Relaxed structures from a DFT study of Co(acac)2 adsorbed on Al/Co-terminated CoAl(110) precovered with 5.0 CH3 per nm²

They can include metastable forms and reference structures, such as a clean host or a free molecule. Learned potentials proposed many of the starting structures, and made any amorphous part.

A slab (Al56C18Co57H38O4, net moment 0.9 μB), relaxed in rev-vdW-DF2 with the first 56 atoms held:
173
Lattice="13.9062 0 0 -4.6354 11.472 0 0 0 25" pbc="T T F"
Al 0 0 6
Al 6.953 0 6
Co 4.635 0.819 6
Co 11.589 0.819 6
Al 2.318 1.639 6
Al 9.271 1.639 6
Co 0 2.458 6
Co 6.953 2.458 6
Al 4.635 3.278 6
Al 11.589 3.278 6
Co 2.318 4.097 6
Co 9.271 4.097 6
Al 0 4.917 6
Al 6.953 4.917 6
Co -2.318 5.736 6
Co 4.635 5.736 6
Al 2.318 6.555 6
Al 9.271 6.555 6
Co 0 7.375 6
Co 6.953 7.375 6
Al -2.318 8.194 6
Al 4.635 8.194 6
Co 2.318 9.014 6
Co 9.271 9.014 6
Al 0 9.833 6
Al 6.953 9.833 6
Co -2.318 10.653 6
Co 4.635 10.653 6
Al 3.477 0 8.007
Al 10.43 0 8.007
Co 1.159 0.819 8.007
Co 8.112 0.819 8.007
Al 5.794 1.639 8.007
Al 12.747 1.639 8.007
Co 3.477 2.458 8.007
Co 10.43 2.458 8.007
Al 1.159 3.278 8.007
Al 8.112 3.278 8.007
Co -1.159 4.097 8.007
Co 5.794 4.097 8.007
Al 3.477 4.917 8.007
Al 10.43 4.917 8.007
Co 1.159 5.736 8.007
Co 8.112 5.736 8.007
Al -1.159 6.555 8.007
Al 5.794 6.555 8.007
Co 3.477 7.375 8.007
Co 10.43 7.375 8.007
Al 1.159 8.194 8.007
Al 8.112 8.194 8.007
Co -1.159 9.014 8.007
Co 5.794 9.014 8.007
Al -3.477 9.833 8.007
Al 3.477 9.833 8.007
Co 1.159 10.653 8.007
Co 8.112 10.653 8.007
Al 0.001 0.009 9.956
Co 4.645 0.797 9.997
Co 11.576 0.838 9.965
Al 2.326 1.638 10.01
Al 9.266 1.646 10.022
Co -0.004 2.466 9.983
Co 6.951 2.462 9.977
Al 4.626 3.276 9.968
Co 2.31 4.115 9.99
Co 9.287 4.096 10.024
Al -0.008 4.91 10.018
Al 6.936 4.906 10.019
Co 4.638 5.745 9.975
Co 11.557 5.747 10.034
Al 2.331 6.556 10.034
Co 0 7.37 10.012
Co 6.953 7.372 10.008
Al -2.322 8.197 10.045
Al 4.666 8.21 10.034
Co 2.328 8.994 10.041
Co 9.257 8.989 10.004
Al 6.958 9.848 10.029
Co -2.293 10.646 9.989
Co 4.635 10.669 9.999
Al 2.317 11.456 10.036
Al 11.6 3.292 10.058
Al 9.248 6.536 10.076
Al 0.01 9.816 10.082
Co 5.702 4.01 11.921
Al -1.237 6.549 11.944
Al -3.482 9.828 11.925
Co 8.206 10.772 11.918
Al 10.453 0.037 12.034
Al 3.448 0.073 12.01
Co 1.111 0.744 11.955
Co 8.108 0.828 11.998
Al 5.852 1.573 11.985
Al 12.701 1.676 11.993
Co 10.406 2.422 12.032
Co 3.584 2.46 11.975
Al 1.241 3.163 11.973
Al 8.081 3.256 12.031
Al 3.473 4.939 11.994
Co 1.159 5.667 12.01
Co 3.588 7.384 11.996
Al 1.239 8.127 12.037
Al 3.517 9.865 12.026
Co -0.972 4.041 12.095
Al 10.455 4.824 12.129
Co 7.981 5.656 12.06
Al 5.778 6.55 12.063
Co 10.299 7.439 12.09
Al 8.073 8.221 12.07
Co 5.876 9.12 12.087
Co -1.223 9.124 12.165
Co 1.166 10.598 12.156
O 10.967 6.085 13.397
C 13.595 0.388 13.571
C 4.34 3.692 13.58
H 0.791 0.648 13.746
C 7.493 1.659 13.814
H 3.955 2.665 13.864
H 5.395 3.721 13.942
C 4.164 6.883 13.903
Co -0.179 7.174 13.867
C 9.45 8.205 13.867
O 1.444 8.296 13.902
C 10.559 1.859 14
C 0.184 4.439 14.037
C -1.23 4.572 14.031
O 0.903 5.631 13.966
H 13.061 1.168 14.148
C 7.804 5.44 14.076
O -1.269 8.66 14.134
H 8.611 8.876 14.12
C 6.267 9.225 14.084
C 1.544 9.675 14.069
C -0.988 9.978 14.103
C 0.381 10.501 14.076
H 8.802 10.932 14.144
H 6.466 1.544 14.219
H 7.8 2.661 14.182
H 3.781 4.397 14.221
C -1.715 5.979 14.223
H 10.293 0.839 14.345
H 3.318 6.31 14.317
H 5.087 6.369 14.251
H 10.349 8.707 14.25
H 8.126 0.945 14.355
H 9.32 7.288 14.446
H 4.172 7.856 14.398
H 6.994 9.98 14.418
H 11.534 2.068 14.461
H 9.839 2.532 14.493
H 7.153 4.64 14.46
H 8.813 5.265 14.489
H 7.428 6.371 14.538
H 6.57 8.262 14.531
H 1.879 3.14 14.58
H 12.102 3.804 14.567
H 5.319 9.497 14.566
H 0.489 11.446 14.622
H 3.628 9.77 14.738
H 2.79 0.386 14.802
C 0.885 3.445 14.938
H -2.962 10.467 14.907
C -1.916 10.778 14.998
H 0.277 2.546 15.094
C 2.614 9.997 15.088
H 2.578 11.043 15.406
C -2.112 6.255 15.671
H -2.474 7.282 15.807
H 1.023 3.946 15.913
H 10.994 5.555 15.975
H 2.424 9.357 15.968
H -1.594 10.596 16.04
H -1.249 6.097 16.337
